First-principles data

r2SCAN+rVV10 gives In2SeS (space group Pm) (Pm order with 61% unlike pairs) (remark: doubtful: it includes the strain energy of another functional's geometry) an energy relative to the Pm order with 50% unlike pairs of -1.371 meV/atom. r2SCAN+rVV10 predicts that Mo4S5Se3 (space group Pm) (Pm order with 25% unlike pairs) (remark: doubtful: it includes the strain energy of another functional's geometry) has an energy relative to the Pm order with 50% unlike pairs of 4.669 meV/atom. revTPSS predicts that Sn4S5Se3 (space group Pm) (Pm-ordered, unlike-pair fraction 46%) (remark: doubtful: it includes the strain energy of another functional's geometry) has an energy relative to the Pm order with 50% unlike pairs of 0.140 meV/atom.